{"formula": "hexagonal ScAl₃C₃", "sg": "P6₃/mmc, no. 194", "case": "neutral interstitial O, 42 atoms per supercell, pure elements as reference", "xc": "AM05", "remark": "doubtful: it includes the strain energy of another functional's geometry", "ΔEf [eV]": 0.76}
{"formula": "tetragonal NaCuSe", "sg": "P4/nmm, no. 129", "case": "(100) surface, 4.0 Å thin film", "xc": "revPBE", "remark": "doubtful: it includes the strain energy of another functional's geometry", "surface energy per unit area [J m⁻²]": 0.27}
{"formula": "trigonal GePb₃C₃Sn", "sg": "P3m1, no. 156", "case": "(112̄0) surface, 3.9 Å thin film", "xc": "GGA-PBEsol", "average nearest-neighbor distance [Å]": 2.200, "film thickness t from the outermost nuclear positions [Å]": 3.499, "min. internuclear distance [Å]": 2.076}
{"formula": "trigonal Ge₃SSeTe", "sg": "P3m1, no. 156", "case": "(112̄0) surface, 9.9 Å thin film", "xc": "PBE0@PBE", "theoretical min. direct gap [eV]": 1.706}
{"formula": "hexagonal NaBa₃Ru₂O₉", "sg": "P6₃/mmc, no. 194", "case": "La replacing Ba (site 1 of 2), 1/6 substitution", "xc": "r²SCAN+rVV10", "remark": "not the ground state", "total spin magnetic moment of the cell [μ_B]": 7.001, "maximum atom-resolved spin moment [μ_B]": 1.009}
{"formula": "trigonal GaAl₂P₃", "sg": "P3m1, no. 156", "case": "Sn replacing Ga, 1/4 substitution", "xc": "GGA-PBEsol", "lattice parameter a [Å]": 3.888, "cell length c [Å]": 9.489, "average bond length at the dopant site (4 nearest neighbors) [Å]": 2.524, "lattice volume change on a per-atom basis [%]": 1.721}
{"formula": "trigonal Ga₃PAs₂", "sg": "P3m1, no. 156", "case": "(0001) biaxial strain ε = +0.5% (a {111} plane of the underlying cubic structure)", "xc": "LDA", "theoretical largest energy gap near the Fermi level [eV]": 0.272, "theoretical energy gap between occupied and unoccupied states [eV]": 0.272}
{"formula": "tetragonal ordered Sr₀.₅Ca₀.₅F₂", "sg": "P4/mmm, no. 123", "xc": "GGA-PBE", "lattice parameter a [Å]": 4.017, "cell length c [Å]": 5.714}